Simulation summary

LaRh2Al5 (Immm) by r²SCAN → net magnetic moment 0.00 μB per atom